r2SCAN meta-GGA run on RhAl [Pm-3m], Sb migration by the vacancy mechanism, starting from Sb on Rh's site and a vacancy of Rh, whose lowest pair has Sb moved to Al's site (remark: this method missed its lab check; may not be converged with the cell's size; an upper bound) finished: diffusion activation energy at constant vacancy concentration = 3.10 eV
LDA on r2SCAN+rVV10 geometries run on (001)-cut slab of alpha-PbO2-type TiO2 (Pbcn) with 6 cationic layers and vacuum on both sides, 3 H2O adsorbed per side per 50 Å², (2×1) surface unit cell, indices of the 4.5 × 5.5 × 4.9 Å bulk cell (remark: not checked against measurements; sensitive to the arrangement of H) finished: magnitude of the vacuum-level step across the film = 0.00 eV
PBEsol on rescaled r2SCAN geometries run on Cu (copper) [Fm-3m, #225], Ni_Cu-N_i pair, 108-site supercell, pair separation 4.04 Å, 1 common host neighbor, N coordinated by 6 Cu (remark: not checked against measurements) finished: binding energy of the complex (positive if association is favoured) = -0.008 eV
HSE06 on r2SCAN+rVV10 geometries run on Al-doped monoclinic Hf0.75Zr0.25O2 (P21/c) with Al on 6.25% of cation sites and charge-compensating vacancies on 1.56% of O sites, fully relaxed Hf23Zr7Al2O63 supercell, one special quasi-random structure (remark: not checked against measurements) finished: shift of the highest occupied level from its position in the polar Pca2_1 phase, using anion alignment = 0.07 eV, conduction band minimum relative to that of the polar Pca21 phase (aligned at the anions) = 0.33 eV
r2SCAN meta-GGA run on α-gallium mononitride, As_N–B_Ga center, net charge +2 e (remark: such values missed their lab check) finished: initial-state N 1s core-level shift ΔEB with respect to the perfect crystal for the atom at 1.5 Å from the defect centre = 2.15 eV, N 1s binding-energy shift from the defect-free crystal in the initial-state approximation (average of 2 atoms 2.1 Å from the defect center) = 1.15 eV, initial-state N 1s core-level shift ΔEB with respect to the perfect crystal for the atom at 3.2 Å from the defect centre = 0.47 eV, initial-state N 1s core-level shift ΔEB with respect to the perfect crystal for the atom at 3.6 Å from the defect centre = 0.52 eV
r2SCAN with HSE06 band edges run on luzonite-type Ga3AlAs4, Mo_i defect, chemically ordered alloy (remark: a lower state may be missing) finished: no-phonon line energy for electron trapping by the defect in charge state +1 = 0.85 eV, dFC (electron capture, initial charge state +1) = 0.13 eV, mean phonon energy ħω for electron capture at q = +1 = 28 meV, lower bound on the HR factor for electron capture at charge +1 = 4.6, classical energy barrier to non-radiative electron capture by the defect in charge state +1 = 1.00 eV, emission bandwidth at 300 K for electron capture by a center of charge +1 = 0.20 eV
DD-r2SCAN run on alpha-quartz GeO2 [P3121], Hf on Ge's site, net spin 1 μB at charge +1 and 0 μB at charge 0 finished: mass-weighted displacement ΔQ between charge states +1 and 0 = 3.35 amu^½ Å, maximum atomic displacement between charge states +1 and 0 = 0.20 Å
r2SCAN meta-GGA run on baddeleyite-type hafnium(IV) oxide, Sn_Hf–Sn_Hf center, most stable geometry for each charge state (remark: not checked against measurements) finished: minimum principal component of the elastic dipole tensor for q = 0 (positive = expansive) = -2.1 eV, middle principal value of the elastic dipole tensor Pij at q = 0 (positive = expands the crystal) = -0.7 eV, maximum eigenvalue of the elastic dipole tensor Pij for q = 0 (positive = expansive) = 4.6 eV
r2SCAN+rVV10 run on SiO2 (amorphous, surface OH: 4.1 nm⁻²), loss peak (mostly the antisymmetric deformation of CH3 bonded to N) in the infrared difference spectrum (after less before, reacting groups only, field normal to the surface, 20 cm-1 line width) of the step O-H* + (O)2Hf(NEtMe)2* → (O)3Hf(NEtMe)* + HNEtMe (earlier: Hf(NEtMe)4 binds at O-H and loses NEtMe as HNEtMe, then the grafted group loses NEtMe as HNEtMe to another O-H), 1.5 nm² supercell (remark: not checked against measurements; one small patch, and a learned potential made the glass; the product may have lower forms) finished: decrease in IR intensity per cell (single-line equivalent, matched by peak height) = 4.8 km/mol
DD-PBE0 on HSE06 geometries run on β-carborundum, Cu_Si defect, 3C polytype, charge +1, spin 1, about C3v symmetry, nucleus: Si with 4 C at 1.88 to 1.89 Å, 3.06 Å from the atom with the most spin, mean of 3 alike finished: integrated spin magnetization in the atom's Voronoi volume = 0.003 electrons
r2SCAN meta-GGA run on amorphous In-Ga-Zn-O (In:Ga:Zn = 3:1:2), Zn atom (bonded to 5 O; 3.49 Å from the defect) at an O vacancy (charge 0; the missing O was bonded to 3 In; nearest metals In at 1.9 Å, In at 1.9 Å, In at 2.3 Å, Zn at 3.5 Å and Zn at 3.5 Å) (remark: not checked against measurements; a learned potential made the glass; with the core hole its sign may differ) finished: initial-state Zn 1s core-level shift (CLS) from the mean Zn binding energy in the defect-free film = 0.06 eV, ΔEB(Zn 1s, initial state) with respect to the same site in the defect-free cell = -0.02 eV
LC-ωPBE-D3(BJ)/SMD//B3LYP-D4 with no outer waters run on aqueous conversion of [VO(SO4)(H2O)4] (distorted octahedral, doublet, ligand bound by 1 sulfuryl O) to [VO(SO4)(H2O)2] (square pyramidal, doublet, ligand bound by 2 sulfuryl O), balanced by liquid water; ligand, in any protonation state: sulfate (remark: not checked against measurements) finished: standard Gibbs energy change at 25 °C = -3.8 kJ mol⁻¹
HSE06 hybrid DFT run on diamond cubic elemental silicon [Fd-3m, #227], N_Si–Sn_Si center, total magnetic moment 1 μB for q = 0 and 0 μB for q = -1 finished: charge-state transition level (0/-) referenced to the VBM = 0.97 eV, charge-state transition level (0/-) under the CBM = 0.17 eV
HSE06 on r2SCAN geometries run on amorphous In-Ga-Zn oxide (In:Ga:Zn = 1:3:2), Zn atom (bonded to 4 O; 2.85 Å from the defect) at an O vacancy holding two H (charge +2; as one H on metal and a hydroxyl; the missing O was bonded to 1 Ga and 3 Zn; nearest metals Zn at 1.8 Å, Zn at 1.9 Å, Ga at 2.2 Å, Zn at 2.9 Å and Ga at 3.3 Å) (remark: such values missed their lab check; a learned potential made the glass) finished: C_Q (e²qQ/h) of ⁶⁷Zn = 35.8 MHz
HSE06 hybrid DFT run on β-gallium sesquioxide, Be_Ga–H_i center, charge +1, spin 1/2, on the Ga site with 4 O at a mean 1.84 Å, about C1 symmetry, nucleus: Ga with 4 O at 1.81 to 1.93 Å, 1.93 Å from the atom with the most spin finished: CQ(⁶⁹Ga) = 30.7 MHz, η = 0.84, integrated spin magnetization in the atom's Voronoi volume = -0.007 electrons, local s-channel spin population (PAW-sphere projection) = -0.004 electrons, p-projected spin magnetization within the atom's PAW sphere = -0.009 electrons, d-orbital spin population in the atom's PAW sphere = 0.003 electrons
HSE06 hybrid DFT run on nitrogen vacancy near the Al2SiO5/GaN(0001) interface, 3.5 Å into the GaN from interface 2 (N-face (000-1) GaN against Al2SiO5), site bonded to 4 Ga (remark: one site in one model; this method missed its lab check) finished: one third of the trace of the 69Ga hyperfine tensor A, atom with the most spin, charge state 0 = 658.6 MHz
RPBE//rev-vdW-DF2 run on an adlayer of RhCp on Rh(100), 1.16 nm² cell (remark: not checked against measurements; at best metastable in rev-vdW-DF2; lies above a mixture of thinner and denser layers in rev-vdW-DF2) finished: E_f per adsorbate at 4.3 nm⁻² (average, referenced to Rh(s), CH4(g) and H2(g)) = 7.05 eV
CCSD(T)//ωB97X-D3(BJ) run on gas-phase dissociative ionization e⁻ + GeCl2(OiPr) → GeCl2 + OiPr⁺ (rearranged) + 2 e⁻ (remark: not checked against measurements) finished: minimum energy thermochemically required for the reaction at 0 K = 7.54 eV
rev-vdW-DF2 run on MoOI(ads) on Mo5Si3(110) with Si termination finished: shortest interfacial Mo–Si bond, adsorbate Mo to surface Si = 2.34 Å, nearest-neighbor distance from adsorbate Mo to surface Mo = 2.84 Å, shortest interfacial I–Mo bond, adsorbate I to surface Mo = 2.81 Å, shortest interfacial O–Mo bond, adsorbate O to surface Mo = 2.03 Å, Mo–I bond length in the adsorbate = 2.85 Å, Mo–O bond length in the adsorbate = 2.14 Å
transition-state theory on PBEsol run on single antimony adatom at the B-type step edge, with its triangular microfacet, on platinum (111) (remark: the same calculation in r2SCAN+rVV10 missed its lab check on barriers; the prefactor is assumed, and may be tenfold off) finished: exchange rate per path for step descent at 25 °C = 4.4 s⁻¹, exchange rate per path for step descent at 100 °C = 1000 s⁻¹, exchange rate per path for step descent at 250 °C = 490000 s⁻¹, exchange rate per path for step descent at 400 °C = 1.5e+07 s⁻¹
transition-state theory on r2SCAN+rVV10 run on single Pt adatom at a densely packed step edge of Ag(100) (remark: this method missed its lab check on barriers; the adatom is metastable, as it's lower once it enters or rearranges the surface) finished: single-path rate of adatom descent at the step via the hopping mechanism at 25 °C = 3.4e-14 s⁻¹, single-path rate of adatom descent at the step via the hopping mechanism at 100 °C = 5.3e-09 s⁻¹, single-path rate of adatom descent at the step via the hopping mechanism at 250 °C = 0.0044 s⁻¹, single-path rate of adatom descent at the step via the hopping mechanism at 400 °C = 8.4 s⁻¹
rev-vdW-DF2 run on pristine Mo(110) slab, band of the in-plane vibration of H bonded to three Mo (the 2nd highest in wavenumber of 3 such; 3 modes per cell) at the reacting site after the step SiH2* → SiH* + H* (earlier: SiH4 dissociates at its bond to H, then the fragment gives H to the face), 1.1 nm² supercell (remark: such values missed their lab check in r2SCAN+rVV10; the product may have lower forms) finished: intensity-weighted band center in the harmonic approximation = 810 cm⁻¹
r2SCAN meta-GGA run on wurtzite AlN [P63mc], C on N's site next to Ca on Al's site, charge 0 finished: mean QTAIM charge q(N) of 2 atoms 3.5 Å from the centre of the defect = -2.39 e, mean QTAIM charge q(N) of 2 atoms 3.6 Å from the centre of the defect = -2.31 e, mean QTAIM charge q(Al) of 2 atoms 4.3 Å from the centre of the defect = 2.40 e
rev-vdW-DF2 run on N incorporated interstitially just under the mixed Si–Ti termination of Ti5Si3(0001), 2.1 N atoms/nm², lowest-energy site within 2.15 Å below the surface (remark: this method missed its lab check on pure metals) finished: reaction energy ΔE for NH3(g) → absorbed N + 3/2 H2(g) (ΔE < 0 exothermic) = -3.54 eV, ΔE vs. N(ads) = -1.81 eV